PBEsol run on orthorhombic V2P (Pnma, #62) finished: ΔHf = -0.86 eV per atom
r²SCAN+rVV10 run on Ti2Ru2CoCuAl2 (I-4) finished: ΔHf = -0.65 eV per atom
rev-vdW-DF2 run on trigonal Ga7AlTe2Se6 (P3m1, #156) finished: calculated smallest valence-to-conduction band gap at the same k-point = 0.534 eV
r2SCAN run on rhombohedral BiWN3 (R3c, #161) (remark: doubtful: the cell is unstable against strain in DFT) finished: C11 = 313.6 GPa, C12 = 134.6 GPa, C13 = 52.70 GPa, C33 = 180.9 GPa, C44 = -308.0 GPa
r2SCAN run on rhombohedral Hf2PtNiSi2 (R3m, #160), with the lattice vectors of Ti2PtNiSi2 finished: bulk modulus K = 257 GPa
PBEsol run on tetragonal Hf2Ir2Co2GaAl (P-4m2, #115), -2.4% (001) biaxial strain, out-of-plane dimension fixed (remark: doubtful) finished: net spin moment = 0.21 μ_B/atom
HSE06 run on zircon-type BiVO4, uniaxial ε_[001] = +2.25%, ε⊥ = 0 finished: calculated smallest valence-to-conduction band gap at the same k-point = 3.924 eV, ΔE vs. the undeformed cell = 6.215 meV atom⁻¹, axial stress under uniaxial loading (tensile positive) = 6.012 GPa
r2SCAN run on K6ZnCdH10 (I-42m), -2% biaxial strain in the (001) plane finished: strain component in the direction normal to (001) = 1.373 %
HSE12s run on Hf4Fe4Cu2Rh2AlIn3 (Fmm2) (remark: not the ground state) finished: DOS within ~0.4 eV of EF = 0.244 states/eV per atom, spin polarization ratio near the Fermi energy = 27.48 %, maximum site-projected spin moment = 2.915 μB
PBEsol run on orthorhombic Ti3TaCN (Amm2, #38) finished: ΔHf = -1.05 eV per atom
LAK run on RbNaBi2Ti4O12 (Amm2) (remark: doubtful: it includes the strain energy of another functional's geometry) finished: ΔHf = -2.70 eV per atom
PBEsol run on monoclinic Hf3Zr2N4 (C2/m, #12), under biaxial strain of +2.4% in the (001) plane finished: cell volume per atom = 13.2 Å^3/atom
PBEsol run on tetragonal MnCo2Fe9 (P4/mmm, #123) (remark: doubtful) finished: ΔHf = 0.02 eV per atom
TM run on tetragonal VFe8 (I4/mmm, #139), under biaxial strain of +1.5% in the (001) plane (remark: doubtful) finished: DOS within ~0.2 eV of EF = 0.622 states/eV per atom, spin polarization ratio near the Fermi energy = 24.51 %, maximum site-projected spin moment = 2.203 μB
LDA run on monoclinic CsRbAg6Te4 (C2/m, #12), -0.8% axial strain in the [001] direction (remark: doubtful: the result may have an error that comes from the set-up or the analysis) finished: mh* (harmonic average over directions) = 0.570 m_0
PBEsol+DMFT run on orthorhombic Mg2VO3 (Immm, #71), +2% axial strain in the [010] direction finished: maximum dynamically screened moment of a d shell in the paramagnetic state = 2.910 μB, largest instantaneous d-shell moment m_inst = 2.984 μB
r2SCAN run on trigonal Mg2GeS4 (P-3m1, #164), with the lattice vectors of Mg2SiS4 finished: C13 = 38.18 GPa, C33 = 160.8 GPa, C44 = 32.04 GPa, Poisson's ratio νH in the Hill approximation = 0.291, isotropic aggregate VP = 5.975 km/s, shear sound speed (polycrystalline) = 3.243 km/s
PBEsol run on tetragonal Sr2CrTaO6 (P4/mbm, #127), opposite spins on successive (100) layers finished: cell volume per atom = 12.0 Å^3/atom
LDA run on cubic Ba6SnO8 (Fm-3m, #225), under biaxial strain of -3% in the (001) plane finished: calculated smallest valence-to-conduction band gap at the same k-point = 1.562 eV
LDA run on orthorhombic AgGaO2 (Pna21, #33) (remark: doubtful: the gap is so narrow that the bands may be inverted) finished: me* = 0.22 m_0
HSE06 run on Ba2SrCaS4 (P2/m) (remark: doubtful) finished: me* = 0.43 m_0
PBEsol run on monoclinic SnCdSSe (P2/m, #10), under biaxial strain of -1.6% in the (001) plane (remark: doubtful) finished: imaginary refractive index (589 nm) = 1.835
PET-MAD-S 1.6+D3(BJ) (machine-learned potential) run on rhombohedral Ag2TiCl6 (R-3, #148) finished: bulk modulus K = 23 GPa
PBEsol run on tetragonal V5Ir4Pd (P4/mmm, #123), with the lattice vectors of Nb5Ir4Pd finished: calculated band gap = 0.00 eV